Calculated properties

Within r2SCAN+rVV10, Cs2Au2ThSe4 in C2/m is found to have an energy separation ΔE to the next valence band of 0.40 eV.

Within r2SCAN+rVV10, Bi4HgS7 in Cm is found to have an energy separation ΔE to the next valence band of 0.33 eV.

Ca2PaSb4Y in P2/m was studied in r2SCAN+rVV10, where its energy separation ΔE to the next valence band equals 0.00 eV.

CdCsCuO2 in P2/c was studied in DFT (r2SCAN), where its energy separation ΔE to the next valence band equals 0.00 eV.

Within r2SCAN+rVV10, Br6CaCdSr in P-31c is found to have an energy separation ΔE to the next valence band of 0.00 eV.

As8Ca5 in C2/m was studied in r2SCAN+rVV10, where its energy separation ΔE to the next valence band equals 0.02 eV.

Within r2SCAN+rVV10, BaI4Tl2 in Cmmm is found to have an energy separation ΔE to the next valence band of 1.20 eV.

Within r2SCAN+rVV10, Rb2Se6Sm2Zr in C2/m is found to have an energy separation ΔE to the next valence band of 0.00 eV.

N2RaZr in P4/nmm was studied in DFT (r2SCAN), where its energy separation ΔE to the next valence band equals 0.00 eV.

Within DFT (r2SCAN), Cs2O12Po3Ti in R-3m is found to have an energy separation ΔE to the next valence band of 0.08 eV.

Within DFT (r2SCAN), InNiPaS3 in Cmcm is found to have an energy separation ΔE to the next valence band of 0.00 eV.

Within r2SCAN+rVV10, Na2Ni(CN)4·3H2O in P-1 is found to have an energy separation ΔE to the next valence band of 0.10 eV.

La6O12Te in R-3 was studied in DFT (r2SCAN), where its energy separation ΔE to the next valence band equals 0.00 eV.

Within DFT (r2SCAN), NaScNb(PO4)3 in R3c is found to have an energy separation ΔE to the next valence band of 0.01 eV.

Within r2SCAN+rVV10, Ba2P2Se6 in R-3 is found to have an energy separation ΔE to the next valence band of 0.00 eV.

Within r2SCAN+rVV10, Br5Fr2In in I4mm is found to have an energy separation ΔE to the next valence band of 0.02 eV.